First-principles data

LiNbO3-type zinc metagermanate; MN12-SX; computed bandgap energy: 3.27 eV
C<sub>14</sub>H<sub>4</sub>Br<sub>10</sub> (space group P-1, no. 2), at 1 GPa; HSE06+D3; largest H–ligand distance in the first coordination shell: 1.090 Å; ΔV/V: -9.086 %
CoVO4 (space group P2/c); r²SCAN; formation energy per atom: -1.98 eV per atom
Ti<sub>3</sub>Ir (space group Fm-3m, no. 225); r²SCAN (remark: not the ground state); magnetization M: 0.71 μB/atom
YCu<sub>2</sub>BiO<sub>2</sub>Se<sub>2</sub> (space group Cmm2, no. 35); HSE06; computed smallest direct gap: 2.072 eV
Ca<sub>2</sub>RuAu<sub>3</sub>O<sub>6</sub> (space group C2/m, no. 12); optPBE-vdW; magnetization M: 0.20 μB/atom
PtPd<sub>2</sub>Au (space group P4/mmm, no. 123), +1% biaxial strain in the (001) plane; rMS-RPBEl (remark: doubtful); strain energy: 1.262 meV/atom
HgSnSTe (space group I-4m2, no. 119), on the lattice of PbSnSTe; PBEsol; computed bandgap energy: 0.00 eV